At the r2SCAN+U level, magnesium zinc iron oxide (Mg14ZnFeO16) (space group P4/mmm, no. 123) shows an energy above hull of 10 meV/atom and a density of 3.97 g/cm³.